DFT results

formula & space group & case & functional & result \\
\hline
Al$_{3}$Cu$_{3}$Ru & R3m, no. 160 & - & PET-MAD-S 1.6 (machine-learned potential) & enthalpy of formation -0.03 eV atom⁻¹ \\
ordered Hf$_{0.25}$Ti$_{0.75}$O$_{2}$ & C222, no. 21 & - & PBEsol & computed E$_{g}$^dir 2.265 eV \\
Fe7Pt2Co5 & P4/mmm & - & PET-OMat-S (machine-learned potential) & K$_{0}$ 186 GPa \\
ScGa2YN4 & Pmm2 & - & HSE06 & volume per atom 13.7 Å³ per atom \\
B$_{3}$InN$_{3}$P & Amm2, no. 38 & - & GFN1-xTB (tight binding) & lowest optical phonon frequency at Γ (imaginary shown as negative) 19.49 cm⁻¹ \\
TiMnTe4 & P-3m1 & +3% biaxial strain in the (0001) plane, other dimensions held & r2SCAN+rVV10 & magnetic moment 0.52 μB per atom \\
DySiZn & P-6m2, no. 187 & - & HISS & volume per atom 19.6 Å³ per atom \\
AlB4Sb3As2 & R3m & - & SCAN & computed energy gap 0.00 eV \\